DFT results

Task: estimate the r²SCAN result for a regular As–As bond with an extra H near the interface of As-terminated In0.5Ga0.5As(001) capped by Al2O3 (1.2 Å from interface 2 on the In0.5Ga0.5As side, bottom As-terminated In0.5Ga0.5As(001) surface in contact with Al2O3) (remark: one site in one model; the passivant doesn't stay bonded at the defect; this method missed its lab check).
Answer: equilibrium As-H bond length, charge state +1 1.516 Å, harmonic As-H stretch wavenumber, charge state +1 2157 1/cm, anharmonic As–H stretch-mode frequency at charge state +1 2079 1/cm, harmonic As–²H stretching frequency, charge state +1 1536 1/cm and anharmonic As-D stretching frequency, charge state +1 1496 1/cm